{"compound": "Pd₄Mg₄Sc₃", "space_group": "Immm", "method": "r²SCAN", "bare Drude plasma energy [eV]": 4.08, "smallest principal value of unscreened ħω_p [eV]": 3.92, "first (lowest) plasmon energy [eV]": 10.39, "plasmonic quality factor −ε_1/ε_2 at 633 nm": 0.99, "solar absorptance α_s (opaque) [%]": 31, "visible light transmittance of a 10 nm film [%]": 41}
{"compound": "AlMn₂C", "space_group": "R3m", "method": "r²SCAN", "bare Drude plasma energy [eV]": 2.77, "smallest principal value of unscreened ħω_p [eV]": 2.44, "first (lowest) plasmon energy [eV]": 13.64, "solar absorptance α_s (opaque) [%]": 48, "visible light transmittance of a 10 nm film [%]": 20, "energy width ΔE of the hyperbolic window [eV]": 0.00}
{"compound": "Sn₄InRh₃Ba₂", "space_group": "P4̄m2", "method": "r²SCAN", "bare Drude plasma energy [eV]": 3.73, "smallest principal value of unscreened ħω_p [eV]": 2.35, "first (lowest) plasmon energy [eV]": 11.40, "plasmonic quality factor −ε_1/ε_2 at 633 nm": 0.36, "solar absorptance α_s (opaque) [%]": 42, "visible light transmittance of a 10 nm film [%]": 39}
{"compound": "Mg2Pd3Si", "space_group": "R-3m", "method": "r²SCAN", "bare Drude plasma energy [eV]": 3.49, "smallest principal value of unscreened ħω_p [eV]": 2.58, "first (lowest) plasmon energy [eV]": 13.15, "plasmonic quality factor −ε_1/ε_2 at 633 nm": 0.69, "solar absorptance α_s (opaque) [%]": 36, "visible light transmittance of a 10 nm film [%]": 30}
{"compound": "Zr7Rh2Pt2", "space_group": "Imm2", "method": "r²SCAN", "bare Drude plasma energy [eV]": 2.39, "smallest principal value of unscreened ħω_p [eV]": 1.54, "first (lowest) plasmon energy [eV]": 13.99, "plasmonic quality factor −ε_1/ε_2 at 633 nm": 0.14, "solar absorptance α_s (opaque) [%]": 40, "visible light transmittance of a 10 nm film [%]": 24}
{"compound": "CuNi₈Sc₃", "space_group": "R3m", "method": "r²SCAN", "bare Drude plasma energy [eV]": 3.31, "first (lowest) plasmon energy [eV]": 10.07, "plasmonic quality factor −ε_1/ε_2 at 633 nm": 0.51, "solar absorptance α_s (opaque) [%]": 36, "visible light transmittance of a 10 nm film [%]": 24, "energy width ΔE of the hyperbolic window [eV]": 0.00}
{"compound": "Y8CTe3S3", "space_group": "R-3m", "method": "r2SCAN+rVV10", "bare Drude plasma energy [eV]": 2.56, "smallest principal value of unscreened ħω_p [eV]": 1.34, "first (lowest) plasmon energy [eV]": 16.28, "solar absorptance α_s (opaque) [%]": 55, "visible light transmittance of a 10 nm film [%]": 46, "energy width ΔE of the hyperbolic window [eV]": 0.00}
{"compound": "In₄MgCa₅", "space_group": "P4/mmm", "method": "r²SCAN", "bare Drude plasma energy [eV]": 5.25, "smallest principal value of unscreened ħω_p [eV]": 4.36, "first (lowest) plasmon energy [eV]": 10.44, "plasmonic quality factor −ε_1/ε_2 at 633 nm": 0.57, "solar absorptance α_s (opaque) [%]": 32, "visible light transmittance of a 10 nm film [%]": 35}
{"compound": "RhMg₂Li", "space_group": "Fm3̄m", "method": "r²SCAN", "bare Drude plasma energy [eV]": 6.05, "first (lowest) plasmon energy [eV]": 5.83, "plasmonic quality factor −ε_1/ε_2 at 633 nm": 0.92, "solar absorptance α_s (opaque) [%]": 29, "visible light transmittance of a 10 nm film [%]": 34, "average imaginary part of the interband relative permittivity (800–2500 nm)": 30}